Y$_6$Al$_5$InO$_{18}$ in Cm by r2SCAN meta-GGA → avg. distance from In to its 5 NNs 2.137 Å, avg. distance from Al to its 5 NNs 1.911 Å
Mg$_2$AlNbO$_6$ in Fm-3m by r2SCAN meta-GGA → lowest ω$_{opt}$(Γ) (< 0 if imaginary) -322.3 cm^-1
CsRbH4N2 in Pm, +1.5% biaxial strain in the (001) plane by r2SCAN meta-GGA → average volume per atom 17 Å3/atom
Mg3InSc4Ni2 in Amm2 by MACE-MPA-0 (machine-learned potential) → bulk modulus 57 GPa